Calculated properties

rev-vdW-DF2 gives WVSe₃Te (P3m1) (lattice fixed to that of WMoSe₃Te) an average nearest-neighbor distance ⟨dNN⟩ of 2.553 Å and an average V-site bond length (6 nearest neighbors) of 2.544 Å.

PBE gives GeSi₅N₈ (Pm) (+3% axial strain along [010] at fixed cross-section) an average nearest-neighbor distance ⟨dNN⟩ of 1.759 Å, a shortest bond length from N to its first coordination sphere of 1.732 Å and a d_max from N to its first coordination shell of 1.856 Å.

PBE predicts that Nb₂ZrTi₂N₅ (Cm) (lattice fixed to that of Hf₂ZrTi₂N₅) has an average nearest-neighbor distance ⟨dNN⟩ of 2.155 Å and an average Nb-site bond length (6 nearest neighbors) of 2.243 Å.

PBEsol predicts that a two-dimensional structure of tin(IV) sulfide (in-plane εxx = εyy = +1%) has an average nearest-neighbor distance ⟨dNN⟩ of 2.577 Å, a thickness d from the bottommost to the topmost atom of 2.923 Å, a shortest bond length from Sn to its first coordination sphere of 2.577 Å and a d_max from Sn to its first coordination shell of 2.577 Å.

PBE+D3(BJ) predicts that 2H-tungsten diselenide (P6₃/mmc) (-3.6% axial strain along [0001] at fixed cross-section) has an average nearest-neighbor distance ⟨dNN⟩ of 2.530 Å, a shortest bond length from Se to its first coordination sphere of 2.530 Å and a d_max from Se to its first coordination shell of 2.530 Å.

r2SCAN+D3(BJ) gives TiZrS₄ (P-3m1) (lattice fixed to that of HfZrS₄) an average nearest-neighbor distance ⟨dNN⟩ of 2.519 Å and an average Ti-site bond length (6 nearest neighbors) of 2.478 Å.

PBEsol gives Cs₃RbClI₃ (R-3m) (+2% biaxial strain parallel to (10-10), zero out-of-plane strain) an average nearest-neighbor distance ⟨dNN⟩ of 3.795 Å, a shortest bond length from Cl to its first coordination sphere of 3.795 Å and a d_max from Cl to its first coordination shell of 3.921 Å.

PBEsol gives Pt₂SiGe₃ (Cm) (lattice fixed to that of Sn₂SiGe₃) an average nearest-neighbor distance ⟨dNN⟩ of 2.487 Å and an average Pt-site bond length (4 nearest neighbors) of 2.495 Å.

PBEsol gives TiVO₄ (Cmmm) (lattice fixed to that of CrVO₄) an average nearest-neighbor distance ⟨dNN⟩ of 1.886 Å and an average Ti-site bond length (6 nearest neighbors) of 1.916 Å.

PBE gives Sc₂GaAlO₆ (R3) (lattice fixed to that of Sc₂InAlO₆) an average nearest-neighbor distance ⟨dNN⟩ of 1.982 Å and an average Ga-site bond length (6 nearest neighbors) of 2.127 Å.

PBE predicts that trigonal yttrium oxysulphide (remark: doubtful) has an average nearest-neighbor distance ⟨dNN⟩ of 2.394 Å.

r2SCAN predicts that Ga₃As₂Sb (Cm) (lattice fixed to that of In₃As₂Sb) has an average nearest-neighbor distance ⟨dNN⟩ of 2.664 Å and an average Ga-site bond length (4 nearest neighbors) of 2.712 Å.

PBEsol predicts that Cs₂GeCl₃I₃ (R3m) (lattice fixed to that of Cs₂SnCl₃I₃) has an average nearest-neighbor distance ⟨dNN⟩ of 2.788 Å and an average Ge-site bond length (3 nearest neighbors) of 2.310 Å.

PBEsol predicts that a sheet of Mg2GeBr6 (on the lattice of Mg2SnBr6) has an average nearest-neighbor distance ⟨dNN⟩ of 2.708 Å, a thickness d from the bottommost to the topmost atom of 3.038 Å and an average Ge-site bond length (6 nearest neighbors) of 2.814 Å.

PBEsol gives a two-dimensional structure of gold difluoride an average nearest-neighbor distance ⟨dNN⟩ of 2.093 Å, a thickness d from the bottommost to the topmost atom of 1.457 Å, a unit-cell parameter a of 4.760 Å, a lattice constant b of 6.016 Å and an average Au-site bond length (4 nearest neighbors) of 2.093 Å.

PBE+D3(BJ) gives In₃GaTe₄ (P3m1) (+2% biaxial strain parallel to (0001), zero out-of-plane strain) an average nearest-neighbor distance ⟨dNN⟩ of 2.779 Å, a shortest bond length from Ga to its first coordination sphere of 2.637 Å and a d_max from Ga to its first coordination shell of 2.764 Å.